Calculated properties

r²SCAN gives Zn3SiAl in P63mc (remark: doubtful: the k-mesh, or the interpolation on it, may be too coarse) a near-Fermi-level density of states (DOS, window half-width ≈ 0.2 eV) of 0.238 states/eV per atom.

LDA gives HfCuGa in P-6m2, no. 187 a mean atomic volume of 15.3 Å^3/atom.

BLYP predicts that VNb4 in R-3m, no. 166 has a calculated VBM–CBM gap of 0.00 eV.

LDA predicts that ordered CuIn0.5Ga0.5 in P4/mmm, no. 123 has a near-Fermi-level density of states (DOS, window half-width ≈ 0.2 eV) of 0.340 states/eV per atom.

LDA gives Cd4SSeTe2 in Cm, no. 8 a mean atomic volume of 28.6 Å^3/atom.

DD-r2SCANH predicts that Si3H12GaN in R3m, no. 160 has a calculated minimum direct band gap of 7.538 eV.

PBEsol predicts that L12 TiRh3 (uniaxial [111] strain of -1.5%) (remark: without LO-TO splitting) has a highest optical phonon frequency at Γ of 237 cm⁻¹.

HSE06 predicts that InGa3P2Sb2 in P3m1 (+3% biaxial strain in the (0001) plane, other dimensions held) has a calculated VBM–CBM gap of 0.00 eV.